When a two-dimensional (2D) nanosheet of Sc3SbAs2Se3Te6 is calculated with WC (remark: doubtful: the cell and its end members may not have kept one structure), the mixing energy relative to isostructural ScSbSeTe2 and ScAsSeTe2 sheets is -0.350 meV atom⁻¹.